Simulation summary

HI oxidative addition at Ir(Me-amd)(CO) forming IrH(Me-amd)I(CO) in the gas phase, Me-amd: N,N'-dimethylacetamidinate by ωB97X-D3(BJ) => product I-H distance for the bond that was broken 3.20 Å, Mayer bond index for the cleaved I-H bond in the product 0.03, length of the newly formed Ir–I bond in the product 2.59 Å, product Mayer bond order for the newly created Ir–I bond 0.84, length of the newly formed Ir–H bond in the product 1.53 Å, product Mayer bond order for the newly created Ir–H bond 0.96
vapor-phase conversion of Mo(CH$_{2}$CHCHCH$_{2}$)$_{2}$ into MoH(CH$_{2}$CHCHCH$_{2}$)$_{2}$I via HI oxidative addition by ωB97X-D3(BJ) (remark: a species has a lower, rearranged form) => product I-H distance for the bond that was broken 3.21 Å, Mayer bond index for the cleaved I-H bond in the product 0.00, length of the newly formed Mo–I bond in the product 2.70 Å, product Mayer bond order for the newly created Mo–I bond 1.03, length of the newly formed Mo–H bond in the product 1.66 Å, product Mayer bond order for the newly created Mo–H bond 0.86
reactant complex of the gas-phase oxidative addition Rh(EtCp)(CO) + HI → RhH(EtCp)I(CO), singlet by ωB97X-D3(BJ) => I-H internuclear distance for the bond broken in going from reactants to products 1.62 Å, MBO(I–H) for the bond broken during the reaction 0.94, r_Rh–I (bond formed during the reaction) 2.58 Å, Mayer bond order of the Rh–I bond formed in the reaction 0.62, r_Rh–H (bond formed during the reaction) 3.38 Å, Mayer bond order of the Rh–H bond formed in the reaction 0.02
gas-phase Ir(CH$_{2}$CHCH$_{2}$)(CO)$_{3}$ + HI → IrH(CH$_{2}$CHCH$_{2}$)I(CO)$_{3}$ oxidative addition transition state, singlet path by ωB97X-D3(BJ) => r(I–H) for the bond being broken 1.71 Å, Mayer bond order of the scissile iodine–hydrogen bond 0.77, d(Ir–I) of the forming bond 3.16 Å, MBO of the forming Ir–I bond 0.23, d(Ir–H) of the forming bond 1.83 Å, MBO of the forming Ir–H bond 0.23
reactant complex of the gas-phase oxidative addition IrCp + HI → IrHCpI, triplet by ωB97X-D3(BJ) => I-H internuclear distance for the bond broken in going from reactants to products 1.62 Å, MBO(I–H) for the bond broken during the reaction 0.93, r_Ir–I (bond formed during the reaction) 2.54 Å, Mayer bond order of the Ir–I bond formed in the reaction 0.73, r_Ir–H (bond formed during the reaction) 3.39 Å, Mayer bond order of the Ir–H bond formed in the reaction 0.03